DFT results

r2SCAN+rVV10 gives La2RuPdGe2 (Pmmn) (no spin) a volume of 22.2 Å³/atom.
DFT (r2SCAN) predicts that Pt2BeAl (Fm-3m) has a volume of 13.0 Å³/atom.